Computed values

LDA run on trigonal ZrHfN2 in P-3m1, #164 finished: density of states within about 0.4 eV of the Fermi level = 0.253 states/eV per atom
revTPSS run on tetragonal GeSi2C2Sn in I-4m2, #119, bismuth replacing tin (BiSn), substitution level 1/5 finished: density of states within about 0.4 eV of the Fermi level = 0.160 states/eV per atom
GGA-PBEsol run on monoclinic Ni2PtIrSi4 in Pm, #6, germanium replacing silicon (GeSi) (next to 2 Ir, 3 Ni and 1 Pt), x_Ge = 6.25% finished: density of states within about 0.4 eV of the Fermi level = 0.300 states/eV per atom
GGA-PBE run on SnGe2Si5C4 in Pm finished: density of states within about 0.4 eV of the Fermi level = 0.213 states/eV per atom
PBE+D3(BJ) run on rhombohedral SnZnAsSb in R3m, #160, neutral missing arsenic atom (VAs), 28 atoms per supercell finished: density of states within about 0.4 eV of the Fermi level = 0.142 states/eV per atom
r²SCAN run on trigonal NbTaHfC3 in P3m1, #156, neutral missing hafnium atom (VHf), 24 atoms per supercell finished: density of states within about 0.4 eV of the Fermi level = 0.258 states/eV per atom
LDA run on TiPtSe2Te2 in Pm, Bi substituting for Te (next to 1 Pt and 2 Ti), 1 in 8 finished: density of states within about 0.4 eV of the Fermi level = 0.339 states/eV per atom
GGA-PBEsol run on Ge2SiC in P-4m2 finished: density of states within about 0.4 eV of the Fermi level = 0.093 states/eV per atom
LDA run on orthorhombic ZrHf2CN2 in Imm2, #44, neutral missing hafnium atom (VHf) (site 2 of 2), -1% biaxial strain in the (001) plane of the ordered structure, 30-atom supercell finished: density of states within about 0.4 eV of the Fermi level = 0.208 states/eV per atom
LAK run on rhombohedral SnGe in R-3m, #166, phosphorus replacing germanium (PGe), x_P = 12.5% finished: density of states within about 0.4 eV of the Fermi level = 0.159 states/eV per atom
GGA-PBE run on RuO2 in P42/mnm, Ir substituting for Ru, 1 in 8 finished: density of states within about 0.4 eV of the Fermi level = 0.580 states/eV per atom
r²SCAN run on Hf3SnSe8 in P-3m1 finished: density of states within about 0.4 eV of the Fermi level = 0.124 states/eV per atom
LAK run on tetragonal WTaO4 in P-42_1m, #113 finished: density of states within about 0.4 eV of the Fermi level = 0.338 states/eV per atom
r²SCAN run on trigonal AlTaHfC in P-3m1, #164, neutral tantalum-on-aluminum antisite (TaAl), 32 atoms per supercell finished: density of states within about 0.4 eV of the Fermi level = 0.369 states/eV per atom
GGA-PBE run on rhombohedral AgOsS3 in R3c, #161, ruthenium replacing osmium (RuOs), substitution level 1/6 finished: density of states within about 0.4 eV of the Fermi level = 0.714 states/eV per atom
GGA-PBE run on Mn2Co4TlGa in R-3m (remark: doubtful) finished: density of states within about 0.4 eV of the Fermi level = 0.766 states/eV per atom, spin polarisation near the Fermi level = 30.32 %